First-principles data

PBE run on Na3FeAs2 in Ibam, #72 finished: unit-cell parameter a = 7.012 Å, unit cell dimension b = 13.45 Å, c-axis lattice parameter = 5.914 Å
HSE06 run on C3NH5Cl, 2D sheet (remark: doubtful: two programs disagree under PBEsol) finished: unit-cell parameter a = 5.265 Å
PBEsol run on Ti5Al11 in P4mm, #99 finished: unit-cell parameter a = 3.892 Å, c-axis lattice parameter = 16.38 Å, ρ_calc = 3.588 g cm⁻³, mean nearest-neighbour distance = 2.743 Å
HSE06 run on CdBe2HgTe4 in I-42m finished: unit-cell parameter a = 6.006 Å, c-axis lattice parameter = 12.55 Å, ρ_calc = 6.171 g cm⁻³, mean nearest-neighbour distance = 2.571 Å
r²SCAN+D3(BJ) run on SeOCl2 in P21/m, #11, at 1.5 GPa finished: unit-cell parameter a = 4.036 Å, unit cell dimension b = 10.22 Å, c-axis lattice parameter = 4.286 Å, ρ_calc = 3.120 g cm⁻³, mean nearest-neighbour distance = 1.928 Å, minimum first-shell distance around Se = 1.610 Å
r²SCAN+rVV10 run on Hf3SSe3Te2 in Cm, -2.25% uniaxial strain along [010] finished: unit-cell parameter a = 14.47 Å, unit cell dimension b = 3.721 Å, c-axis lattice parameter = 9.300 Å, ρ_calc = 7.375 g cm⁻³, mean nearest-neighbour distance = 2.657 Å, minimum first-shell distance around S = 2.519 Å
r2SCAN run on Ba5ZnCd5 in Amm2, #38 finished: unit-cell parameter a = 11.54 Å, unit cell dimension b = 6.285 Å, c-axis lattice parameter = 10.77 Å, ρ_calc = 5.586 g cm⁻³, mean nearest-neighbour distance = 3.279 Å, minimum first-shell distance around Zn = 2.837 Å
HSE06+D3 run on CO2 in Pbcn, #60, at 4 GPa finished: unit-cell parameter a = 4.469 Å, unit cell dimension b = 5.881 Å, c-axis lattice parameter = 5.473 Å, ρ_calc = 2.033 g cm⁻³, mean nearest-neighbour distance = 1.160 Å, minimum first-shell distance around O = 1.160 Å; vs measured: CO2 (solid, Pa-3) at ambient pressure: density 1.565 g/cm³ (193 K)
r2SCAN run on Ba2Pd3O5 in Cmmm, #65 finished: unit-cell parameter a = 4.083 Å, unit cell dimension b = 20.66 Å, c-axis lattice parameter = 3.795 Å, ρ_calc = 6.991 g cm⁻³, mean nearest-neighbour distance = 2.177 Å, minimum first-shell distance around O = 2.017 Å
r2SCAN run on Mg4RhPd2Ag in R-3m, #166 finished: unit-cell parameter a = 4.479 Å, c-axis lattice parameter = 21.95 Å, ρ_calc = 6.802 g cm⁻³, mean nearest-neighbour distance = 2.686 Å
r2SCAN run on PtP in R-3m, -3% biaxial strain in the (0001) plane finished: unit-cell parameter a = 3.814 Å, c-axis lattice parameter = 16.62 Å, ρ_calc = 10.76 g cm⁻³, mean nearest-neighbour distance = 2.324 Å, minimum first-shell distance around P = 2.324 Å, maximum first-shell P–neighbour separation r_max = 3.093 Å
r²SCAN+D3(BJ) run on C12H8AgN5O3 in C2, #5, at 1.5 GPa finished: unit-cell parameter a = 26.72 Å, unit cell dimension b = 6.242 Å, c-axis lattice parameter = 3.438 Å, ρ_calc = 2.202 g cm⁻³, mean nearest-neighbour distance = 1.192 Å, minimum first-shell distance around H = 1.078 Å